Ti2Al3 in P4/m, (110) surface, 13.3 Å film by HSEsol (remark: doubtful: it includes the strain energy of another functional's geometry) -> surface formation energy 2.56 J m⁻²
HgBi2 in P-3m1, (10-10)-oriented surface, 15.6 Å film by DFT-HSE06 (remark: doubtful: it includes the strain energy of another functional's geometry) -> surface formation energy 0.46 J m⁻²
B2 VRu in Pm-3m, (110) surface, 6.3 Å film by WC (remark: doubtful: it includes the strain energy of another functional's geometry) -> surface formation energy 2.60 J m⁻²
VRh2Pt in Ama2, (100)-oriented surface, 4.3 Å film by MS1 (remark: doubtful: it includes the strain energy of another functional's geometry) -> surface formation energy 2.33 J m⁻²
Ti4RhCo in P4/mmm, (110) surface, 8.5 Å film by DFT-r2SCAN -> surface formation energy 2.19 J m⁻²
Hf2WTiO8 in Imm2, (010) surface, 10.1 Å film by PET-OMat-S (machine-learned potential) -> surface formation energy 0.79 J m⁻²
Pt2Cu in Pnma, (001)-oriented surface, 8.1 Å film by HISS+SOC (remark: doubtful: it includes the strain energy of another functional's geometry) -> surface formation energy 1.73 J m⁻²
BaMgAu2Al2 in P-3m1, (11-20)-oriented surface, 4.5 Å film by r2SCAN+D4 -> surface formation energy 0.97 J m⁻²
AlBN2 in R3m, (11-20)-oriented surface, 8.5 Å film by LAK (remark: doubtful: it includes the strain energy of another functional's geometry) -> surface formation energy 1.29 J m⁻²
CaY2Te3 in Immm, (010)-oriented surface, 12.2 Å film by mBEEF (remark: doubtful: it includes the strain energy of another functional's geometry) -> surface formation energy 0.30 J m⁻²
PdAgF4 in P21/c, (001)-oriented surface, 5.6 Å film by r2SCAN+SOC (remark: doubtful: it includes the strain energy of another functional's geometry) -> surface formation energy 0.41 J m⁻²
Hf4C2AsTe in P-6m2, (11-20)-oriented surface, 8.6 Å film by DFT-PBEsol -> surface formation energy 2.07 J m⁻²
HfAuAl in P-6m2, (11-20) surface, 4.4 Å film by MS1 -> surface formation energy 1.71 J m⁻²
SrCu2In5 in C2/m, (001)-oriented surface, 8.1 Å film by DFT (LDA) -> surface formation energy 0.91 J m⁻²
ScAu4 in I4/m, (001)-oriented surface, 6.0 Å film by DFT-PBEsol -> surface formation energy 1.52 J m⁻²
Sc3HfC2Sb2 in P3m1, (11-20) surface, 6.7 Å film by DFT-r2SCAN -> surface formation energy 1.42 J m⁻²